Calculated properties

compound  case  theory  remark  result
H2Se adsorbed on bare α-Al2O3(0001)  coverage 0.73 per nm², intact  HSE06-D3//r2SCAN+rVV10  not checked against measurements; at best metastable, as a reacted form is lower in r2SCAN+rVV10  E_slab+ads − E_slab − E_ads,free -1.07 eV
cyclo-CH2CH2CH2CH2CH2CH2 adsorbed on W(110)  -  RPBE//rev-vdW-DF2  the same calculation in rev-vdW-DF2 missed its lab check  chemisorption or physisorption energy (negative if bound) 0.36 eV; E_f (vs. CH4(g), H2(g)) 5.07 eV
(CH3)2AlCl adsorbed on unterminated GaAs(110)  non-dissociative adsorption, θ = 0.74 nm⁻²  HSE06-D3//r2SCAN+rVV10  the same calculation in r2SCAN+rVV10 missed its lab check; counts from the monomer, though the vapour can be largely dimers  E_slab+ads − E_slab − E_ads,free -1.82 eV
AlHMe2 adsorbed on bare Mo(110)  non-dissociative adsorption, θ = 0.89 nm⁻²  vdW-DF2  the same calculation in r2SCAN+rVV10 missed its lab check; partly dissociated, with a bond stretched by over 18%; counts from the monomer, though the vapour can be largely dimers; at best metastable, as a reacted form is lower in r2SCAN+rVV10  E_slab+ads − E_slab − E_ads,free -1.62 eV
SiH(NMe2)3 adsorbed on bare amorphous InGaZnO4  non-dissociative adsorption, θ = 0.86 nm⁻²  rev-vdW-DF2//r2SCAN+rVV10  not checked against measurements; one small patch, and a learned potential made the glass; at best metastable, as a reacted form is lower in r2SCAN+rVV10; a bond of the surface opens  E_slab+ads − E_slab − E_ads,free -2.34 eV
Hacac adsorbed on Al/Sc-terminated Al3Sc(111)  Hacac: acetylacetone (enol)  optB88-vdW//rev-vdW-DF2  the same calculation in rev-vdW-DF2 missed its lab check  chemisorption or physisorption energy (negative if bound) -1.81 eV; E_f [CH4(g)/H2O(g)/H2(g) reference] 3.41 eV
aniline adsorbed on Ru(0001), with a full layer of H in fcc hollows  non-dissociative adsorption, θ = 0.99 nm⁻²  rev-vdW-DF2  not checked against measurements  E_slab+ads − E_slab − E_ads,free -0.69 eV
Ta(OEt)5 adsorbed on α-cristobalite SiO2(101) with 4.9 single silanols per nm²  non-dissociative adsorption, θ = 0.61 nm⁻²  rev-vdW-DF2//r2SCAN+rVV10  the same calculation in r2SCAN+rVV10 missed its lab check; counts from the monomer, though the vapour can be largely dimers  E_slab+ads − E_slab − E_ads,free -1.43 eV
Si(OEt)4 adsorbed on a free monolayer of MoS2  non-dissociative adsorption, θ = 0.72 nm⁻²  ωB97M-V//r2SCAN+rVV10  not checked against measurements  E_slab+ads − E_slab − E_ads,free -0.89 eV
(CH3)2AlCl adsorbed on unterminated In0.5Ga0.5As(110)  non-dissociative adsorption, θ = 0.69 nm⁻²  RPA@PBEsol//r2SCAN+rVV10  not checked against measurements; the alloy is an ordered stand-in; counts from the monomer, though the vapour can be largely dimers  E_slab+ads − E_slab − E_ads,free -1.43 eV
Hf(NMe2)4 adsorbed on hydroxylated monoclinic HfO2(-111), with 2.3 terminal OH, 2.3 bridging OH and 2.3 H2O per nm²  non-dissociative adsorption, θ = 0.76 nm⁻²  rev-vdW-DF2//r2SCAN+rVV10  not checked against measurements; at best metastable, as a reacted form is lower in r2SCAN+rVV10; a bond of the surface opens  E_slab+ads − E_slab − E_ads,free -1.21 eV
dicobalt hexacarbonyl tert-butylacetylene adsorbed on hydroxylated anatase TiO2(001), with 4.7 terminal OH per nm²  non-dissociative adsorption, θ = 0.78 nm⁻²  rev-vdW-DF2//r2SCAN+rVV10  not checked against measurements; the real surface's reconstruction is left out  E_slab+ads − E_slab − E_ads,free -0.88 eV
MeCHO adsorbed on bare Cu2O(111)  non-dissociative adsorption, θ = 0.81 nm⁻²  rev-vdW-DF2//r2SCAN+rVV10  distant slab atoms move, so it may depend on the cell's size; the surface is metastable, as it has a lower form  E_slab+ads − E_slab − E_ads,free -1.08 eV
HF adsorbed at the bare WC(0001) surface terminated by W atoms  non-dissociative adsorption, θ = 1.14 nm⁻²  r2SCAN+rVV10  this method missed its lab check  E_slab+ads − E_slab − E_ads,free -0.44 eV
Al(CH3)Cl2 adsorbate on γ-phase TiAl(110) with Al termination  -  optB88-vdW//rev-vdW-DF2  the same calculation in rev-vdW-DF2 missed its lab check  chemisorption or physisorption energy (negative if bound) -1.73 eV; formation energy ΔE_f with respect to solid aluminum and gaseous CH4, HCl and H2 -3.51 eV
atomic Cl adsorbed on Rh(111) precovered with 6.0 Cl per nm²  1.01 nm² cell  optB88-vdW//rev-vdW-DF2  the same calculation in rev-vdW-DF2 missed its lab check on clean surfaces  chemisorption or physisorption energy (negative if bound) -3.00 eV; change in adsorption energy relative to the clean surface (positive = weaker binding) 0.52 eV
atomic Cl adsorbed on bare tetragonal W2N(001), of the β-Mo2N type  adsorbate surface density 0.68 × 10¹⁸ m⁻²  r2SCAN+rVV10  this method missed its lab check; the surface is metastable, as it has a lower form  E_slab+ads − E_slab − E_ads,free -4.56 eV; adsorption energy referenced to half a gas-phase Cl2 molecule -3.25 eV
HCl on the rutile SnO2(110) facet, hydroxylated with 4.7 terminal and 4.7 bridging OH per nm²  non-dissociative adsorption, θ = 0.78 nm⁻²  r2SCAN+rVV10  not checked against measurements; depends on the slab's thickness; at best metastable, as a reacted form is lower in r2SCAN+rVV10  E_slab+ads − E_slab − E_ads,free -0.54 eV
AsH3 on Cl-terminated Si0.5Ge0.5(100)-(2×1), with one Cl per dimer atom  non-dissociative adsorption, θ = 0.82 nm⁻²  r2SCAN+rVV10  not checked against measurements; one random arrangement of the alloy  E_slab+ads − E_slab − E_ads,free -0.16 eV
benzene adsorbed on β-Si3N4(0001) with 6.0 F and 6.0 NH per nm²  non-dissociative adsorption, θ = 0.67 nm⁻²  RPBE-D3//r2SCAN+rVV10  not checked against measurements  E_slab+ads − E_slab − E_ads,free -0.41 eV
HBr on an otherwise clean Ti(0001) surface  non-dissociative adsorption, θ = 0.84 nm⁻²  vdW-DF2  the same calculation in r2SCAN+rVV10 missed its lab check; at best metastable, as a reacted form is lower in r2SCAN+rVV10  E_slab+ads − E_slab − E_ads,free -0.31 eV
dmbd adsorbed on Al-terminated RuAl(100)  dmbd: 2,3-dimethylbutadiene  rev-vdW-DF2  this method missed its lab check  chemisorption or physisorption energy (negative if bound) -2.01 eV; E_f (vs. CH4(g), H2(g)) 3.80 eV
HI on Al/Co-terminated CoAl(110)  -  rev-vdW-DF2  this method missed its lab check  chemisorption or physisorption energy (negative if bound) -0.66 eV
HfF4 on an initially clean (100) surface of TiN  non-dissociative adsorption, θ = 0.86 nm⁻²  r2SCAN+rVV10  this method missed its lab check  E_slab+ads − E_slab − E_ads,free -3.07 eV